Calculated properties

Task: estimate the harmonic transition-state theory on RPBE//rev-vdW-DF2 result for decomposition of adsorbed CCHCHC to adsorbed CHCHC and adsorbed atomic carbon on the Rh(100) surface.
Answer: log10 of the forward rate coefficient in s⁻¹ at 200 °C -1.2, log10 of the forward rate coefficient in s⁻¹ at 300 °C 1.3, log10 of the forward rate coefficient in s⁻¹ at 400 °C 3.0 and lg(k_rev/s⁻¹) at 300 °C, site-normalised, unit coverages 1.7

Task: estimate the harmonic transition-state theory on optB88-vdW//rev-vdW-DF2 result for the reaction Ir(cod)(Cp)* → Ir(Cp)* + cod* on Ir(211) precovered with 7.7 NH per nm² (1.82 nm² cell, cod: 1,5-cyclooctadiene) (remark: the same calculation in rev-vdW-DF2 missed its lab check on clean surfaces' barriers; an adsorbate's ring lies on the surface, and has nearly left its metal; DFT didn't follow the whole path; may be too fast, as any rise to the separated fragments isn't counted).
Answer: log10 of the forward rate coefficient in s⁻¹ at 200 °C -6.1, log10 of the forward rate coefficient in s⁻¹ at 300 °C -2.2 and log10 of the forward rate coefficient in s⁻¹ at 400 °C 0.4

Task: estimate the harmonic transition-state theory on rev-vdW-DF2 result for the reaction MoH2Cp2* + H* → MoH2(Cp)* + CpH* on Mo(111) (remark: this method missed its lab check on barriers; an adsorbate's ring lies on the surface, and has nearly left its metal; the saddle is only one stage's, and another may be higher; the barrier may be far too high, as the path may not begin at the reactant's lowest pose; DFT didn't follow the whole path).
Answer: common logarithm of the rate constant of the forward reaction in s⁻¹ per site, at 200 °C and unit coverages -6.2, common logarithm of the rate constant of the forward reaction in s⁻¹ per site, at 300 °C and unit coverages -2.8 and common logarithm of the rate constant of the forward reaction in s⁻¹ per site, at 400 °C and unit coverages -0.5

Q: What does harmonic transition-state theory on rev-vdW-DF2 give for the surface reaction CCC(ads) → C2(ads) + C(ads) on oxygen-covered Ru(10-15) (14.8 O atoms/nm²) (cell cross-section 1.35 nm^2) (remark: this method missed its lab check on clean surfaces' barriers; the surface itself rearranges; the layer rearranges into a higher form than its reference, and a lower one may exist; the search may have missed a lower arrangement of the layer; only an estimate, as no saddle converged)?
A: The log10 of the forward rate coefficient in s⁻¹ at 200 °C is 7.3, the log10 of the forward rate coefficient in s⁻¹ at 300 °C is 8.3, the log10 of the forward rate coefficient in s⁻¹ at 400 °C is 9.0 and the lg(k_rev/s⁻¹) at 300 °C, site-normalised, unit coverages is 3.5.

Task: estimate the harmonic transition-state theory on optB88-vdW//rev-vdW-DF2 result for CH2CN* → CHCN* + H* on the Ni/Si-terminated NiSi(010) surface (lattice parameters b < a < c) (remark: the same calculation in rev-vdW-DF2 missed its lab check on barriers).
Answer: log10 of the forward rate coefficient in s⁻¹ at 200 °C 2.2, log10 of the forward rate coefficient in s⁻¹ at 300 °C 4.3, log10 of the forward rate coefficient in s⁻¹ at 400 °C 5.8 and lg(k_rev/s⁻¹) at 300 °C, site-normalised, unit coverages 6.0

Task: estimate the harmonic transition-state theory on optB88-vdW//rev-vdW-DF2 result for the reaction AlH(CH3)2* → AlH(CH3)* + CH3* on Al-terminated RuAl(100) precovered with 2.5 acac per nm² (1.61 nm² cell, acac: acetylacetonate) (remark: the same calculation in rev-vdW-DF2 missed its lab check on clean surfaces' barriers; the layer rearranges into a higher form than its reference, and a lower one may exist).
Answer: log10 of the forward rate coefficient in s⁻¹ at 200 °C 1.1, log10 of the forward rate coefficient in s⁻¹ at 300 °C 3.1, log10 of the forward rate coefficient in s⁻¹ at 400 °C 4.6, lg(k_rev/s⁻¹) at 300 °C, site-normalised, unit coverages -4.7 and log10 of the reactive sticking coefficient at 300 °C, neglecting site blocking by the layer -2.5

Q: What does harmonic transition-state theory on optB88-vdW//rev-vdW-DF2 give for the step in which adsorbed CoCl2 and adsorbed SiI3 react to give adsorbed CoCl and adsorbed SiClI3 on Co/Si-terminated CoSi2(110) (remark: the same calculation in rev-vdW-DF2 missed its lab check on barriers; close to its periodic image, so may depend on the cell's size; only an estimate, as no saddle converged)?
A: The common logarithm of the rate constant of the forward reaction in s⁻¹ per site, at 200 °C and unit coverages is 2.9, the common logarithm of the rate constant of the forward reaction in s⁻¹ per site, at 300 °C and unit coverages is 4.7, the common logarithm of the rate constant of the forward reaction in s⁻¹ per site, at 400 °C and unit coverages is 6.0 and the lg(k_rev/s⁻¹) at 300 °C, site-normalised, unit coverages is 7.4.

Q: What does harmonic transition-state theory on rev-vdW-DF2 give for the reaction Al(N(CH3)2)2(CH3)* → Al(N(CH3)2)2* + CH3* on Al-terminated D023-ZrAl3(110) (remark: this method missed its lab check on barriers; no saddle was found on the path)?
A: The log10 of the forward rate coefficient in s⁻¹ at 200 °C is 8.8, the log10 of the forward rate coefficient in s⁻¹ at 300 °C is 9.7, the log10 of the forward rate coefficient in s⁻¹ at 400 °C is 10.4, the lg(k_rev/s⁻¹) at 300 °C, site-normalised, unit coverages is 10.4 and the common logarithm of the reaction probability per molecule striking the surface from the gas at 300 °C is 0.0.

Task: estimate the harmonic transition-state theory on r2SCAN+rVV10//rev-vdW-DF2 result for the dissociation of adsorbed Si3H8 into adsorbed SiH3SiH2 and SiH3 on Si-terminated Mo3Si(110) with 14.8 preadsorbed F atoms per nm² (cell cross-section 1.35 nm^2) (remark: the same calculation in rev-vdW-DF2 missed its lab check on clean surfaces' barriers; the surface itself rearranges; the layer rearranges into a lower form than its reference; it may split as it lands; the layer has a lower arrangement that the search missed; counts from the reactant's rearranged layer; the top may be too high, as its layer is in a higher form than the reactant's; may include a further rebuilding of the surface; the barrier may be too low, as DFT didn't follow the whole path; an earlier saddle may be higher).
Answer: log10 of the forward rate coefficient in s⁻¹ at 200 °C -21.5, log10 of the forward rate coefficient in s⁻¹ at 300 °C -15.9 and log10 of the forward rate coefficient in s⁻¹ at 400 °C -12.0

Task: estimate the harmonic transition-state theory on optB88-vdW//rev-vdW-DF2 result for the reaction Rh(CH2CHCH2)(CO)2* → Rh(CH2CHCH2)(CO)* + CO* on Si-terminated MnP-type RhSi(011) (axes b < a < c) precovered with 12.6 Si per nm² (1.58 nm² cell) (remark: the same calculation in rev-vdW-DF2 missed its lab check on clean surfaces' barriers; an adsorbed state may be short-lived; the barrier may be too high, as the path starts above the reactants' lowest state; the search may have missed a lower arrangement of the layer; may be too fast, as any rise to the separated fragments isn't counted).
Answer: log10 of the forward rate coefficient in s⁻¹ at 200 °C 3.0, log10 of the forward rate coefficient in s⁻¹ at 300 °C 4.5 and log10 of the forward rate coefficient in s⁻¹ at 400 °C 5.6

Task: estimate the harmonic transition-state theory on RPBE//rev-vdW-DF2 result for cyclo[CH(SiI)CHCHCHCH](ads) → cyclo[CH(Si)CHCHCHCH](ads) + I(ads) on Mo/Si-terminated MoSi2(110) (tetragonal phase) (remark: no saddle, as the path falls straight to the products).
Answer: log10 of the forward rate coefficient in s⁻¹ at 200 °C 13.0, log10 of the forward rate coefficient in s⁻¹ at 300 °C 13.1, log10 of the forward rate coefficient in s⁻¹ at 400 °C 13.1 and lg(k_rev/s⁻¹) at 300 °C, site-normalised, unit coverages 10.1